Computed values

Mg6Hg4SeSTe8 (Pm) / WC (remark: doubtful: it includes the strain energy of another functional's geometry) / mixing energy relative to Mg3Hg2STe4 and Mg3Hg2SeTe4 in the R3m structure: -0.928 meV per atom